DFT results

At the GAM level, neutral Va_Co (next to 12 Co) in TiCo7 (space group Fm-3m) (32-atom cell, Ti-rich) (remark: doubtful: it includes the strain energy of another functional's geometry) shows a formation energy E_f of 3.0 eV.